First-principles data

1. gas-phase reaction SiCl3(CH2CH2CH3) + Si(NH2)4 → SiCl2(NH2)(CH2CH2CH3) + SiCl(NH2)3, second reactant: a molecular model of an amino group; surface modeled: silicon nitride: ωB97X-D3(BJ) ΔS<sub>rxn</sub> at 298 K and 1 bar 30.3 J/(mol K), ΔZPE_rxn -2.5 kJ mol⁻¹